DFT results

Al₅Y₃O₁₂ garnet, Si at the Y position, using elemental reference phases for the atomic chemical potentials
functional: rev-vdW-DF2 with HSE06 band edges
remark: not checked against measurements
formation energy for EF in the middle of the band gap: 5.78 eV
defect charge state q (EF at midgap): 1 e

cubic SiC (3C, F-43m) with 6.25% of the silicon atoms replaced by boron (3.0×10²¹ cm⁻³), periodic dopants in the neutral charge state, lattice vectors of the r2SCAN-relaxed undoped host
functional: r2SCAN
remark: not checked against measurements
average relative change in lattice parameter for an unconstrained cell: -0.634 %
linear lattice dilation per unit dopant density: -2.10 Å³
calculated lattice-strain component of ΔEg upon doping: -0.012 eV